Sc3RhAl3Sn2(10-10) slab in P-62m, 12.0 Å thick | HISS | theoretical energy band gap 0.0 eV
Y2CS(11-20) slab in P6_3/mmc, 5.5 Å thick | HSE06 | theoretical energy band gap 0.9 eV
Nb4GaGe(101) slab in P4/mcc, 6.0 Å thick | r2SCAN | theoretical energy band gap 0.0 eV
Zr2NiCu(100) slab in P2_1/m, 9.9 Å thick | vdW-DF-C09 | theoretical energy band gap 0.0 eV
Cd2Ir2Al3Sn in Cm | vdW-DF-C09 | theoretical energy band gap 0.0 eV
Mg5ZnGa4 in P4/mmm, (110) surface, 9.3 Å film | r2SCAN+SOC | theoretical energy band gap 0.0 eV
Cu2GeSe3 in Cmc21, (100) surface, 5.8 Å film | r2SCAN | theoretical energy band gap 0.8 eV [observed: bulk Cu2GeSe3 (Imm2): band gap 0.78 eV (direct)]
Mg4ZrAg5(110) slab in P4/mmm, 8.9 Å thick | GAM | theoretical energy band gap 0.0 eV
Hf5MoCu2 in Fmmm | LDA | theoretical energy band gap 0.0 eV
Mn2Pt5Zn, (100) thin film, thickness ≈ 8 Å, indexed as {110} in the underlying cubic cell | HSE06 | theoretical energy band gap 0.0 eV
gray As in R-3m, sheet, 4 layers | GAM | theoretical energy band gap 0.0 eV [observed: bulk As (grey amorphous): band gap 1.2 eV (300 K)]
Sc2Zn2Sn in C2/m | LDA | theoretical energy band gap 0.0 eV